First-principles data

Calculations on the 180° (100) domain wall of tetragonal KNbO3 (biaxially strained by -1% in the plane perpendicular to the polarization) with r2SCAN+rVV10 (remark: not checked against measurements; the path didn't fully converge) yield a barrier for the whole wall to move one step of 93.1 mJ/m².